crystal	symmetry	case	theory	remark	result
TiZrS2Se2	P-3m1	neutral O interstitial, 24-atom cell	r2SCAN+rVV10	-	density of states within about 0.4 eV of the Fermi level 0.337 states/eV per atom
CrB4	Pnnm, No. 58	S replacing B (4-fold site), 12.5% S substitution	LDA	-	density of states within about 0.4 eV of the Fermi level 0.321 states/eV per atom
ordered W0.75Mo0.25Te2	Pm, No. 6	-	PBE+D3(BJ)	-	density of states within about 0.4 eV of the Fermi level 0.311 states/eV per atom
KBi2	I41/amd, No. 141	Sr replacing K, +3.6% (001) epitaxial strain, dopant fraction 1/8	RPBE	doubtful	density of states within about 0.4 eV of the Fermi level 0.458 states/eV per atom
alpha-Sr2VO4	I4/mmm, No. 139	-	PBEsol	-	density of states within about 0.4 eV of the Fermi level 0.295 states/eV per atom; spin polarisation near the Fermi level 70.39 %; largest spin moment on one atom 0.595 μB
SnGe3	P3m1	neutral Sn-on-Ge antisite (site 5 of 6), 32-atom cell	LDA	doubtful	density of states within about 0.4 eV of the Fermi level 0.146 states/eV per atom
Hf6Al2CN	C2/m, No. 12	-	PBEsol	-	density of states within about 0.4 eV of the Fermi level 0.536 states/eV per atom
NiAs-type SnCu	P63/mmc, No. 194	-	SCAN	-	density of states within about 0.4 eV of the Fermi level 0.313 states/eV per atom
ordered Hf0.25Zr0.75N	Pmmm, No. 47	-	WC	-	density of states within about 0.4 eV of the Fermi level 0.316 states/eV per atom
NiTi2	Fm-3m, No. 225	-	SCAN	-	density of states within about 0.4 eV of the Fermi level 1.455 states/eV per atom
Ti2NbCN2	Immm, No. 71	-	PBEsol+SOC	-	density of states within about 0.4 eV of the Fermi level 0.365 states/eV per atom
Sr2HfRuO6	I4/m, No. 87	-	PBEsol	-	density of states within about 0.4 eV of the Fermi level 0.298 states/eV per atom; spin polarisation near the Fermi level -62.60 %; largest spin moment on one atom 1.054 μB
TiMo2TaS8	Pmm2, No. 25	As replacing S (next to 1 Mo and 2 Ti), 1/32 substitution	r2SCAN+D3(BJ)	-	density of states within about 0.4 eV of the Fermi level 0.454 states/eV per atom
MnCo6Pt	P4/mmm, No. 123	Zn replacing Co (next to 8 Co and 4 Mn), 16.7% Zn substitution	PW91	-	density of states within about 0.4 eV of the Fermi level 1.205 states/eV per atom; spin polarisation near the Fermi level -37.22 %; net spin moment of the cell 10.82 μB; largest spin moment on one atom 2.843 μB
TaN	P-6m2	W substituting for Ta, under -2.4% of biaxial strain in the (0001) plane, 1 in 18	r2SCAN+SOC	-	density of states within about 0.4 eV of the Fermi level 0.074 states/eV per atom
Nb3WC4	Pm-3m, No. 221	-	LDA	-	density of states within about 0.4 eV of the Fermi level 0.398 states/eV per atom
LaCu3Ni2	Cmmm, No. 65	-	SCAN	-	density of states within about 0.4 eV of the Fermi level 0.448 states/eV per atom
TiTaO4	I-4m2, No. 119	-	PBEsol	doubtful	density of states within about 0.4 eV of the Fermi level 0.506 states/eV per atom; spin polarisation near the Fermi level 74.14 %
ordered TiSi0.75Ge0.25	Fmmm, No. 69	neutral missing Ge atom, supercell size: 32 atoms	PBE	-	density of states within about 0.4 eV of the Fermi level 0.727 states/eV per atom
BaCu2PAs	I4mm	-	PBEsol	-	density of states within about 0.4 eV of the Fermi level 0.457 states/eV per atom
PdS2	Pbca, No. 61	Cu replacing Pd, 1/8 substitution	PBE+D3(BJ)	-	density of states within about 0.4 eV of the Fermi level 0.343 states/eV per atom
B2 TiRu	Pm-3m, No. 221	neutral missing Ti atom, supercell size: 32 atoms	PBEsol	-	density of states within about 0.4 eV of the Fermi level 0.385 states/eV per atom
Nb3Te4	P63/m	-	optB88-vdW	-	density of states within about 0.4 eV of the Fermi level 0.436 states/eV per atom
WVO4	P-6m2, No. 187	F replacing O (next to 3 V), 1/16 substitution	PBE+D3(BJ)	-	density of states within about 0.4 eV of the Fermi level 0.265 states/eV per atom; spin polarisation near the Fermi level -27.33 %; net spin moment of the cell 1.335 μB; largest spin moment on one atom 0.363 μB
SrGaAl2Si	P-3m1, No. 164	-	PBE	-	density of states within about 0.4 eV of the Fermi level 0.320 states/eV per atom
MnP-type NiSi	-	Ga replacing Si, doped with 12.5% gallium and biaxially strained by -0.5% in the (001) plane	PBEsol	-	density of states within about 0.4 eV of the Fermi level 0.262 states/eV per atom
TiPdGe	P31m, No. 157	Si replacing Ge (next to 3 Pd and 6 Ti), 1/9 substitution	PBE	-	density of states within about 0.4 eV of the Fermi level 0.659 states/eV per atom
Au3Ag	R-3m	neutral Au vacancy (site 1 of 4), 32-atom cell	PBE	doubtful	density of states within about 0.4 eV of the Fermi level 0.334 states/eV per atom
LiCaMg2	P4/mmm, No. 123	neutral Li-on-Mg antisite, supercell size: 32 atoms	PBE	-	density of states within about 0.4 eV of the Fermi level 0.620 states/eV per atom
TaNbVN3	P3m1, No. 156	Sb replacing Ta, 1/4 substitution	revTPSS	-	density of states within about 0.4 eV of the Fermi level 0.101 states/eV per atom
Pt3Se4Te2	P3m1	Fe substituting for Pt (site 3 of 3), 1 in 12	PBE	-	density of states within about 0.4 eV of the Fermi level 0.347 states/eV per atom; net spin moment of the cell 0.000 μB; largest spin moment on one atom 0.000 μB
ordered Hf0.2Ti0.8N	R-3m, No. 166	neutral missing N atom (site 2 of 3), supercell size: 40 atoms	r2SCAN	-	density of states within about 0.4 eV of the Fermi level 0.398 states/eV per atom